Relaxed structures from a DFT study of an ordered alloy with Ge on 1 of 16 Mo sites in Mo (Im-3m); neutral Mo15Ge cell of symmetry Pm-3m, in tension along [100]

They can include metastable forms, forms that only their symmetry keeps from distorting, and reference structures, such as a clean host or a free molecule. Many lattices were held, and may come from another functional.

The crystal with its guest (Mo15Ge), relaxed in r2SCAN with the lattice free:
{"group": "Pm-3m", "cell": {"a": 6.291}, "sites": [["Ge", "1a", 0, 0, 0], ["Mo", "1b", 0.5, 0.5, 0.5], ["Mo", "3c", 0, 0.5, 0.5], ["Mo", "3d", 0, 0, 0.5], ["Mo", "8g", 0.2519, 0.2519, 0.2519]]}

The crystal with its guest (Mo15Ge), relaxed in r2SCAN with its tensile strain held at 1% and its other strains free:
{"group": "P4/mmm", "cell": {"a": 6.273, "c": 6.354}, "sites": [["Ge", "1a", 0, 0, 0], ["Mo", "1b", 0, 0, 0.5], ["Mo", "1c", 0.5, 0.5, 0], ["Mo", "1d", 0.5, 0.5, 0.5], ["Mo", "2e", 0, 0.5, 0.5], ["Mo", "2f", 0, 0.5, 0], ["Mo", "8r", 0.2518, 0.2518, 0.252]]}

The crystal with its guest (Mo15Ge), relaxed in r2SCAN with its tensile strain held at 2.5% and its other strains free:
{"group": "P4/mmm", "cell": {"a": 6.246, "c": 6.448}, "sites": [["Ge", "1a", 0, 0, 0], ["Mo", "1b", 0, 0, 0.5], ["Mo", "1c", 0.5, 0.5, 0], ["Mo", "1d", 0.5, 0.5, 0.5], ["Mo", "2e", 0, 0.5, 0.5], ["Mo", "2f", 0, 0.5, 0], ["Mo", "8r", 0.2518, 0.2518, 0.2523]]}

The crystal with its guest (Mo15Ge), relaxed in r2SCAN with its tensile strain held at 5% and its other strains free:
{"group": "P4/mmm", "cell": {"a": 6.204, "c": 6.605}, "sites": [["Ge", "1a", 0, 0, 0], ["Mo", "1b", 0, 0, 0.5], ["Mo", "1c", 0.5, 0.5, 0], ["Mo", "1d", 0.5, 0.5, 0.5], ["Mo", "2e", 0, 0.5, 0.5], ["Mo", "2f", 0, 0.5, 0], ["Mo", "8r", 0.2515, 0.2515, 0.2528]]}

The crystal with its guest (Mo15Ge), relaxed in r2SCAN with its tensile strain held at 7.5% and its other strains free:
{"group": "P4/mmm", "cell": {"a": 6.16, "c": 6.762}, "sites": [["Ge", "1a", 0, 0, 0], ["Mo", "1b", 0, 0, 0.5], ["Mo", "1c", 0.5, 0.5, 0], ["Mo", "1d", 0.5, 0.5, 0.5], ["Mo", "2e", 0, 0.5, 0.5], ["Mo", "2f", 0, 0.5, 0], ["Mo", "8r", 0.2512, 0.2512, 0.2532]]}

The crystal with its guest (Mo15Ge), relaxed in r2SCAN with its tensile strain held at 10% and its other strains free:
{"group": "P4/mmm", "cell": {"a": 6.114, "c": 6.92}, "sites": [["Ge", "1a", 0, 0, 0], ["Mo", "1b", 0, 0, 0.5], ["Mo", "1c", 0.5, 0.5, 0], ["Mo", "1d", 0.5, 0.5, 0.5], ["Mo", "2e", 0, 0.5, 0.5], ["Mo", "2f", 0, 0.5, 0], ["Mo", "8r", 0.2507, 0.2507, 0.2536]]}

The crystal with its guest (Mo15Ge), relaxed in r2SCAN with its tensile strain held at 15% and its other strains free:
{"group": "P4/mmm", "cell": {"a": 6.002, "c": 7.234}, "sites": [["Ge", "1a", 0, 0, 0], ["Mo", "1b", 0, 0, 0.5], ["Mo", "1c", 0.5, 0.5, 0], ["Mo", "1d", 0.5, 0.5, 0.5], ["Mo", "2e", 0, 0.5, 0.5], ["Mo", "2f", 0, 0.5, 0], ["Mo", "8r", 0.2497, 0.2497, 0.2541]]}

The crystal with its guest (Mo15Ge), relaxed in r2SCAN with its tensile strain held at 17.5% and its other strains free:
{"group": "P4/mmm", "cell": {"a": 5.926, "c": 7.392}, "sites": [["Ge", "1a", 0, 0, 0], ["Mo", "1b", 0, 0, 0.5], ["Mo", "1c", 0.5, 0.5, 0], ["Mo", "1d", 0.5, 0.5, 0.5], ["Mo", "2e", 0, 0.5, 0.5], ["Mo", "2f", 0, 0.5, 0], ["Mo", "8r", 0.2499, 0.2499, 0.2508]]}

The crystal with its guest (Mo15Ge), relaxed in r2SCAN with its tensile strain held at 12.5% and its other strains free:
{"group": "P4/mmm", "cell": {"a": 6.061, "c": 7.077}, "sites": [["Ge", "1a", 0, 0, 0], ["Mo", "1b", 0, 0, 0.5], ["Mo", "1c", 0.5, 0.5, 0], ["Mo", "1d", 0.5, 0.5, 0.5], ["Mo", "2e", 0, 0.5, 0.5], ["Mo", "2f", 0, 0.5, 0], ["Mo", "8r", 0.2502, 0.2502, 0.254]]}

The crystal with its guest (Mo15Ge), relaxed in PBEsol with the lattice free:
{"group": "Pm-3m", "cell": {"a": 6.25}, "sites": [["Ge", "1a", 0, 0, 0], ["Mo", "1b", 0.5, 0.5, 0.5], ["Mo", "3c", 0, 0.5, 0.5], ["Mo", "3d", 0, 0, 0.5], ["Mo", "8g", 0.2518, 0.2518, 0.2518]]}

The crystal with its guest (Mo15Ge), relaxed in PBEsol with its tensile strain held at 1% and its other strains free:
{"group": "P4/mmm", "cell": {"a": 6.232, "c": 6.313}, "sites": [["Ge", "1a", 0, 0, 0], ["Mo", "1b", 0, 0, 0.5], ["Mo", "1c", 0.5, 0.5, 0], ["Mo", "1d", 0.5, 0.5, 0.5], ["Mo", "2e", 0, 0.5, 0.5], ["Mo", "2f", 0, 0.5, 0], ["Mo", "8r", 0.2518, 0.2518, 0.252]]}

The crystal with its guest (Mo15Ge), relaxed in PBEsol with its tensile strain held at 2.5% and its other strains free:
{"group": "P4/mmm", "cell": {"a": 6.205, "c": 6.407}, "sites": [["Ge", "1a", 0, 0, 0], ["Mo", "1b", 0, 0, 0.5], ["Mo", "1c", 0.5, 0.5, 0], ["Mo", "1d", 0.5, 0.5, 0.5], ["Mo", "2e", 0, 0.5, 0.5], ["Mo", "2f", 0, 0.5, 0], ["Mo", "8r", 0.2517, 0.2517, 0.2522]]}

The crystal with its guest (Mo15Ge), relaxed in PBEsol with its tensile strain held at 5% and its other strains free:
{"group": "P4/mmm", "cell": {"a": 6.161, "c": 6.563}, "sites": [["Ge", "1a", 0, 0, 0], ["Mo", "1b", 0, 0, 0.5], ["Mo", "1c", 0.5, 0.5, 0], ["Mo", "1d", 0.5, 0.5, 0.5], ["Mo", "2e", 0, 0.5, 0.5], ["Mo", "2f", 0, 0.5, 0], ["Mo", "8r", 0.2514, 0.2514, 0.2527]]}

The crystal with its guest (Mo15Ge), relaxed in PBEsol with its tensile strain held at 7.5% and its other strains free:
{"group": "P4/mmm", "cell": {"a": 6.115, "c": 6.719}, "sites": [["Ge", "1a", 0, 0, 0], ["Mo", "1b", 0, 0, 0.5], ["Mo", "1c", 0.5, 0.5, 0], ["Mo", "1d", 0.5, 0.5, 0.5], ["Mo", "2e", 0, 0.5, 0.5], ["Mo", "2f", 0, 0.5, 0], ["Mo", "8r", 0.251, 0.251, 0.253]]}

The crystal with its guest (Mo15Ge), relaxed in PBEsol with its tensile strain held at 10% and its other strains free:
{"group": "P4/mmm", "cell": {"a": 6.067, "c": 6.875}, "sites": [["Ge", "1a", 0, 0, 0], ["Mo", "1b", 0, 0, 0.5], ["Mo", "1c", 0.5, 0.5, 0], ["Mo", "1d", 0.5, 0.5, 0.5], ["Mo", "2e", 0, 0.5, 0.5], ["Mo", "2f", 0, 0.5, 0], ["Mo", "8r", 0.2505, 0.2505, 0.2532]]}

The crystal with its guest (Mo15Ge), relaxed in PBEsol with its tensile strain held at 15% and its other strains free:
{"group": "P4/mmm", "cell": {"a": 5.952, "c": 7.188}, "sites": [["Ge", "1a", 0, 0, 0], ["Mo", "1b", 0, 0, 0.5], ["Mo", "1c", 0.5, 0.5, 0], ["Mo", "1d", 0.5, 0.5, 0.5], ["Mo", "2e", 0, 0.5, 0.5], ["Mo", "2f", 0, 0.5, 0], ["Mo", "8r", 0.2498, 0.2498, 0.2534]]}

The crystal with its guest (Mo15Ge), relaxed in PBEsol with its tensile strain held at 13.75% and its other strains free:
{"group": "P4/mmm", "cell": {"a": 5.985, "c": 7.11}, "sites": [["Ge", "1a", 0, 0, 0], ["Mo", "1b", 0, 0, 0.5], ["Mo", "1c", 0.5, 0.5, 0], ["Mo", "1d", 0.5, 0.5, 0.5], ["Mo", "2e", 0, 0.5, 0.5], ["Mo", "2f", 0, 0.5, 0], ["Mo", "8r", 0.2498, 0.2498, 0.2536]]}

The crystal with its guest (Mo15Ge), relaxed in PBEsol with its tensile strain held at 12.5% and its other strains free:
{"group": "P4/mmm", "cell": {"a": 6.014, "c": 7.032}, "sites": [["Ge", "1a", 0, 0, 0], ["Mo", "1b", 0, 0, 0.5], ["Mo", "1c", 0.5, 0.5, 0], ["Mo", "1d", 0.5, 0.5, 0.5], ["Mo", "2e", 0, 0.5, 0.5], ["Mo", "2f", 0, 0.5, 0], ["Mo", "8r", 0.2501, 0.2501, 0.2536]]}

The crystal with its guest (Mo15Ge), relaxed in RPBE with the lattice free:
{"group": "Pm-3m", "cell": {"a": 6.342}, "sites": [["Ge", "1a", 0, 0, 0], ["Mo", "1b", 0.5, 0.5, 0.5], ["Mo", "3c", 0, 0.5, 0.5], ["Mo", "3d", 0, 0, 0.5], ["Mo", "8g", 0.252, 0.252, 0.252]]}

The crystal with its guest (Mo15Ge), relaxed in RPBE with its tensile strain held at 1% and its other strains free:
{"group": "P4/mmm", "cell": {"a": 6.324, "c": 6.406}, "sites": [["Ge", "1a", 0, 0, 0], ["Mo", "1b", 0, 0, 0.5], ["Mo", "1c", 0.5, 0.5, 0], ["Mo", "1d", 0.5, 0.5, 0.5], ["Mo", "2e", 0, 0.5, 0.5], ["Mo", "2f", 0, 0.5, 0], ["Mo", "8r", 0.252, 0.252, 0.2522]]}

The crystal with its guest (Mo15Ge), relaxed in RPBE with its tensile strain held at 2.5% and its other strains free:
{"group": "P4/mmm", "cell": {"a": 6.297, "c": 6.501}, "sites": [["Ge", "1a", 0, 0, 0], ["Mo", "1b", 0, 0, 0.5], ["Mo", "1c", 0.5, 0.5, 0], ["Mo", "1d", 0.5, 0.5, 0.5], ["Mo", "2e", 0, 0.5, 0.5], ["Mo", "2f", 0, 0.5, 0], ["Mo", "8r", 0.2519, 0.2519, 0.2525]]}

The crystal with its guest (Mo15Ge), relaxed in RPBE with its tensile strain held at 5% and its other strains free:
{"group": "P4/mmm", "cell": {"a": 6.253, "c": 6.659}, "sites": [["Ge", "1a", 0, 0, 0], ["Mo", "1b", 0, 0, 0.5], ["Mo", "1c", 0.5, 0.5, 0], ["Mo", "1d", 0.5, 0.5, 0.5], ["Mo", "2e", 0, 0.5, 0.5], ["Mo", "2f", 0, 0.5, 0], ["Mo", "8r", 0.2516, 0.2516, 0.253]]}

The crystal with its guest (Mo15Ge), relaxed in RPBE with its tensile strain held at 7.5% and its other strains free:
{"group": "P4/mmm", "cell": {"a": 6.207, "c": 6.818}, "sites": [["Ge", "1a", 0, 0, 0], ["Mo", "1b", 0, 0, 0.5], ["Mo", "1c", 0.5, 0.5, 0], ["Mo", "1d", 0.5, 0.5, 0.5], ["Mo", "2e", 0, 0.5, 0.5], ["Mo", "2f", 0, 0.5, 0], ["Mo", "8r", 0.2513, 0.2513, 0.2534]]}

The crystal with its guest (Mo15Ge), relaxed in RPBE with its tensile strain held at 10% and its other strains free:
{"group": "P4/mmm", "cell": {"a": 6.16, "c": 6.976}, "sites": [["Ge", "1a", 0, 0, 0], ["Mo", "1b", 0, 0, 0.5], ["Mo", "1c", 0.5, 0.5, 0], ["Mo", "1d", 0.5, 0.5, 0.5], ["Mo", "2e", 0, 0.5, 0.5], ["Mo", "2f", 0, 0.5, 0], ["Mo", "8r", 0.2508, 0.2508, 0.2538]]}

The crystal with its guest (Mo15Ge), relaxed in RPBE with its tensile strain held at 15% and its other strains free:
{"group": "P4/mmm", "cell": {"a": 6.046, "c": 7.293}, "sites": [["Ge", "1a", 0, 0, 0], ["Mo", "1b", 0, 0, 0.5], ["Mo", "1c", 0.5, 0.5, 0], ["Mo", "1d", 0.5, 0.5, 0.5], ["Mo", "2e", 0, 0.5, 0.5], ["Mo", "2f", 0, 0.5, 0], ["Mo", "8r", 0.2499, 0.2499, 0.2545]]}

The crystal with its guest (Mo15Ge), relaxed in RPBE with its tensile strain held at 12.5% and its other strains free:
{"group": "P4/mmm", "cell": {"a": 6.107, "c": 7.135}, "sites": [["Ge", "1a", 0, 0, 0], ["Mo", "1b", 0, 0, 0.5], ["Mo", "1c", 0.5, 0.5, 0], ["Mo", "1d", 0.5, 0.5, 0.5], ["Mo", "2e", 0, 0.5, 0.5], ["Mo", "2f", 0, 0.5, 0], ["Mo", "8r", 0.2503, 0.2503, 0.2543]]}
